Al1 N2 Sc1 [R-3m], +3% uniaxial strain along [11-20] by rSCAN (remark: doubtful) → me* 0.39 m_e
Ga5 In1 N8 Sc2 [P-42m] by r²SCAN → me* 0.24 m_e